Calculated properties

Within DFT-r2SCAN, BiCsTe₂ (space group R-3m) (remark: doubtful) is found to have a directionally averaged hole effective mass (harmonic mean) of 0.650 m0. Within r2SCAN+D3(BJ), CdThF6 (space group Fm-3m) is found to have a directionally averaged hole effective mass (harmonic mean) of 1.026 m0. Within rev-vdW-DF2, NbSe2H (space group R3m) is found to have a directionally averaged hole effective mass (harmonic mean) of 1.329 m0, an arithmetic mean of the Voigt and Reuss shear moduli of 32.78 GPa, an E_VRH of 81.17 GPa, a stiffness matrix element C11 of 197.8 GPa and a stiffness matrix element C12 of 56.56 GPa. Within DFT-PBEsol, FeCsF₆ (space group R-3m) (remark: doubtful) is found to have a directionally averaged hole effective mass (harmonic mean) of 5.453 m0. Within optB88-vdW, Sn₄SSe₇ (space group P3m1) is found to have a directionally averaged hole effective mass (harmonic mean) of 0.562 m0. Within DFT-r2SCAN, BiSbGeO5 (space group Cm) is found to have a directionally averaged hole effective mass (harmonic mean) of 3.380 m0, a highest phonon frequency at q = 0 for the cell used in the calculation of 896.0 cm^-1 and a mixing enthalpy with respect to Cmc21 Bi₂GeO₅ and Cmc21 Sb₂GeO₅ of 5.783 meV per atom. Within LDA (VWN), TlLaSe₂ (space group R-3m) is found to have a directionally averaged hole effective mass (harmonic mean) of 0.321 m0. RbRhTe2 (space group R-3m) was studied in DFT-PBEsol, where its directionally averaged hole effective mass (harmonic mean) equals 0.552 m0, its arithmetic mean of the Voigt and Reuss shear moduli equals 23.90 GPa, its E_VRH equals 61.01 GPa, its stiffness matrix element C11 equals 101.6 GPa and its stiffness matrix element C12 equals 32.05 GPa.